Computed values

Formula	Symmetry	Case	Method	Closest B-Ta contact [Å]	Shortest distance from B to any Ta site of the undistorted host lattice [Å]	B jump distance [Å]
N1 Ta2	#162	B hopping between interstitial positions, at rest B takes a site of N and pushes that atom out, at the highest saddle for diffusion within the (001) plane, B next to 6 Ta	r2SCAN	2.00	1.50	3.06